Calculated properties

crystal, space group, case, theory, remark, quadrupole coupling eQVzz/h of ⁶⁹Ga [MHz], net spin on the atom (in its Voronoi cell) [electrons]
wurtzite GaN, P63mc, "Sc on Ga's site next to interstitial F, charge 0, spin 1/2, about Cs symmetry, nucleus: Ga with 4 N at 1.94 to 1.95 Å, 4.15 Å from the atom with the most spin, mean of 2 alike", r2SCAN on HSE06 geometries, this charge is never the stable one, -1.19, 0.003